{"formula": "the aqueous cleavage of the In-N bond of InF2(H2O)-NHIn(OH)2(H2O) (a cluster model of InN) by H3PO4", "case": "3 further explicit waters, etchant at 1 mol/L, a path on which the metal first binds the new group", "xc": "ωB97M-V/C-PCM//B3LYP-D4", "remark": "this method missed its lab check; the metal has fewer neighbors than in many solids, so may react far more easily than its film; the metal may hold too few waters; ωB97M-V's barriers on metals are below measured ones; forms with a further bridge, which can be much lower, were left out", "activation free energy at 25 °C (largest rise from the reactants or any earlier minimum, on or off the pathway) [kJ mol⁻¹]": 95.8, "decadic logarithm of the Eyring–Polanyi rate per bond in s⁻¹ at 25 °C with etchant at 1 mol dm⁻³": -4.0}
{"formula": "aqueous oxidation of the Si-Si bond of SiH(OSiH3)2-SiH3 (a cluster model of silicon's native oxide) by H2O2 with F⁻", "case": "3 further explicit waters, etchant at 1 mol/L, its parts already together, multistep oxidation", "xc": "ωB97M-V/C-PCM//B3LYP-D4", "remark": "this method missed its lab check", "Gibbs free energy barrier at 25 °C (largest rise from the reactants or any preceding minimum) [kJ mol⁻¹]": 70.1, "decadic logarithm of the Eyring–Polanyi rate per bond in s⁻¹ at 25 °C with the pre-formed etchant complex at 1 mol dm⁻³": 0.5}
{"formula": "silicon nitride wet-etch step in which two HF molecules cleave the Si-N bond of the model cluster SiF3-N(SiH3)2 in water", "case": "3 further explicit waters, etchant at 1 mol/L, its parts already together, an alternative to the lowest path found, associative path", "xc": "LC-ωPBE-D3(BJ)/SMD//B3LYP-D4", "remark": "this method missed its lab check; ωB97M-V's Si-N barriers are far below those from measured etch rates", "Gibbs free energy barrier at 25 °C (largest rise from the reactants or any preceding minimum) [kJ mol⁻¹]": 42.6}
{"formula": "Si–Si bond-breaking reaction between HF2⁻ and Si(OH)3-Si(SiH3)2GeH3, a cluster model for SiGe, in water", "case": "3 further explicit waters, etchant at 1 mol/L, associative path", "xc": "LC-ωPBE-D3(BJ)/SMD//B3LYP-D4", "remark": "this method missed its lab check", "Gibbs free energy barrier at 25 °C (largest rise from the reactants or any preceding minimum) [kJ mol⁻¹]": 49.3, "decadic logarithm of the Eyring–Polanyi rate per bond in s⁻¹ at 25 °C with etchant at 1 mol dm⁻³": 4.2}
{"formula": "wet-etch step in which aqueous NH2O⁻ breaks the Si-H bond in silicon native oxide (modeled as the cluster Si(OSiH3)(SiH3)2-H)", "case": "3 further explicit waters, etchant at 1 mol/L, an alternative to the lowest path found, associative path", "xc": "r2SCAN-D4/SMD//B3LYP-D4", "remark": "this method missed its lab check", "Gibbs free energy barrier at 25 °C (largest rise from the reactants or any preceding minimum) [kJ mol⁻¹]": 52.9}
{"formula": "wet-etch step in which HF in water breaks the Ge-O bond of the GeO cluster model Ge(OH)-OGeOH", "case": "3 further explicit waters, etchant at 1 mol/L, associative path", "xc": "r2SCAN-D4/SMD//B3LYP-D4", "remark": "this method missed its lab check; rough, as its top isn't a saddle", "Gibbs free energy barrier at 25 °C (largest rise from the reactants or any preceding minimum) [kJ mol⁻¹]": 26.8, "decadic logarithm of the Eyring–Polanyi rate per bond in s⁻¹ at 25 °C with etchant at 1 mol dm⁻³": 8.1}
{"formula": "aqueous Si-N bond rupture in the Si(OSiH3)2(NH2)-NHSiH3 cluster model of Si oxynitride with H2F3⁻ as the etching species", "case": "3 further explicit waters, etchant at 1 mol/L, an alternative to the lowest path found, associative path", "xc": "ωB97M-V/C-PCM//B3LYP-D4", "remark": "this method missed its lab check; ωB97M-V's Si-N barriers are far below those from measured etch rates", "Gibbs free energy barrier at 25 °C (largest rise from the reactants or any preceding minimum) [kJ mol⁻¹]": 61.2}
{"formula": "rupture of the Si-O bond of Si(OH)2-O in cyclic Si(OH)2O(SiH2O)4 by HF2⁻ in water, Si(OH)2O(SiH2O)4 serving as a cluster model of SiO2", "case": "3 further explicit waters, etchant at 1 mol/L, associative path", "xc": "PBE0-D3(BJ)/SMD//B3LYP-D4", "remark": "this method missed its lab check; rough, as its top isn't a saddle", "Gibbs free energy barrier at 25 °C (largest rise from the reactants or any preceding minimum) [kJ mol⁻¹]": 45.4, "decadic logarithm of the Eyring–Polanyi rate per bond in s⁻¹ at 25 °C with etchant at 1 mol dm⁻³": 4.8}
{"formula": "aqueous cleavage of the Si-Si bond of SiF3-SiH2PH2 (a cluster model of phosphorus-doped silicon) by OH⁻", "case": "3 further explicit waters, etchant at 1 mol/L, an alternative to the lowest path found, associative path", "xc": "DLPNO-CCSD(T)/CBS//B3LYP-D4 plus ωB97M-V/SMD solvation", "remark": "this method missed its lab check; rough, as a constrained structure stands in for a saddle", "Gibbs free energy barrier at 25 °C (largest rise from the reactants or any preceding minimum) [kJ mol⁻¹]": 70.1}
{"formula": "aqueous cleavage of the Si-O bond of Si-OH at a corner of the cube Si8O12, whose other corners bear H (a cluster model of SiO2) by H3PO4", "case": "3 further explicit waters, etchant at 1 mol/L, associative path", "xc": "LC-ωPBE-D3(BJ)/SMD//B3LYP-D4", "remark": "this method missed its lab check; a structure keeps a stray imaginary mode; the vibrations don't confirm a saddle", "Gibbs free energy barrier at 25 °C (largest rise from the reactants or any preceding minimum) [kJ mol⁻¹]": 72.6, "decadic logarithm of the Eyring–Polanyi rate per bond in s⁻¹ at 25 °C with etchant at 1 mol dm⁻³": 0.1}
{"formula": "aqueous H2O2 oxidation of Si–H in Si(OSiH3)2(SiH3)-H with HF present, a native-oxide-on-silicon cluster model", "case": "3 further explicit waters, etchant at 1 mol/L, its parts already together, multistep oxidation", "xc": "ωB97M-V/C-PCM//B3LYP-D4", "remark": "this method missed its lab check", "Gibbs free energy barrier at 25 °C (largest rise from the reactants or any preceding minimum) [kJ mol⁻¹]": 136.0, "decadic logarithm of the Eyring–Polanyi rate per bond in s⁻¹ at 25 °C with the pre-formed etchant complex at 1 mol dm⁻³": -11.0}
{"formula": "aqueous-phase Si–N bond cleavage of Si(OSiH3)2(NH2)–NHSiH3 (silicon oxynitride cluster) by F⁻ in the presence of NH4⁺", "case": "3 further explicit waters, etchant at 1 mol/L, its parts already together, an alternative to the lowest path found, associative path", "xc": "ωB97M-V/SMD//B3LYP-D4", "remark": "this method missed its lab check; ωB97M-V's Si-N barriers are far below those from measured etch rates", "Gibbs free energy barrier at 25 °C (largest rise from the reactants or any preceding minimum) [kJ mol⁻¹]": 48.3}
{"formula": "water-induced Si–Si bond scission in the SiF3-SiH2F cluster model of silicon in aqueous solution", "case": "3 further explicit waters, in pure water, associative path", "xc": "LC-ωPBE-D3(BJ)/SMD//B3LYP-D4", "remark": "this method missed its lab check", "Gibbs free energy barrier at 25 °C (largest rise from the reactants or any preceding minimum) [kJ mol⁻¹]": 98.1, "log10 of the Eyring rate constant per bond (s⁻¹) in pure water at 25 °C": -4.4}
{"formula": "the aqueous cleavage of the In-O bond of In(OH)2(H2O)-OGa(OH)2(H2O) (a cluster model of an oxide of In, Ga, Zn or Sn, such as IGZO or ITO) by H3PO4", "case": "3 further explicit waters, etchant at 1 mol/L, a path on which the metal first binds the new group", "xc": "PBE0-D3(BJ)/SMD//B3LYP-D4", "remark": "this method missed its lab check; the metal has fewer neighbors than in many solids, so may react far more easily than its film; the metal may hold too few waters; ωB97M-V's barriers on metals are below measured ones; forms with a further bridge, which can be much lower, were left out", "Gibbs free energy barrier at 25 °C (largest rise from the reactants or any preceding minimum) [kJ mol⁻¹]": 44.6, "decadic logarithm of the Eyring–Polanyi rate per bond in s⁻¹ at 25 °C with etchant at 1 mol dm⁻³": 5.0}
{"formula": "the aqueous cleavage of the Si-C bond of Si(OH)3-CH3 (a cluster model of a low-k organosilicate) by HF", "case": "1 further explicit water, etchant at 1 mol/L, associative path", "xc": "r2SCAN-D4/SMD//B3LYP-D4", "remark": "this method missed its lab check", "Gibbs free energy barrier at 25 °C (largest rise from the reactants or any preceding minimum) [kJ mol⁻¹]": 163.0, "decadic logarithm of the Eyring–Polanyi rate per bond in s⁻¹ at 25 °C with etchant at 1 mol dm⁻³": -15.8}
{"formula": "the aqueous cleavage of the Si-O bond of SiF3-OZr(OH)3 (a cluster model of a silicate of Zr) by water", "case": "3 further explicit waters, in pure water, associative path", "xc": "LC-ωPBE-D3(BJ)/SMD//B3LYP-D4", "remark": "this method missed its lab check; the metal has fewer neighbors than in many solids, so may react far more easily than its film; the metal may hold too few waters; forms with a further bridge, which can be much lower, were left out", "Gibbs free energy barrier at 25 °C (largest rise from the reactants or any preceding minimum) [kJ mol⁻¹]": 46.9, "log10 of the Eyring rate constant per bond (s⁻¹) in pure water at 25 °C": 4.6}